First-principles data

| Formula | Symmetry | System | Method | Remark | Change in the rigid work of separation per Ni atom (from the pure crystal's) [eV] | Peak traction (in rigid separation, estimated at r2SCAN's peak opening) [GPa] | Relative change in the peak traction (from the pure crystal's, estimated at r2SCAN's peak opening) [%] |
|---|---|---|---|---|---|---|---|
| Rh | Fm$\bar{3}$m, #225 | brittle cleavage along a (111) sheet of Ni solutes occupying Rh lattice sites, Ni areal density 4.0 nm⁻², i.e. 1 per 4 in-plane primitive cells, uncharged cell, interlayer spacing 2.19 Å at the cut | PBEsol on rescaled r2SCAN geometries | not checked against measurements; may be of another magnetic state | -0.10 | 36.7 | -2.9 |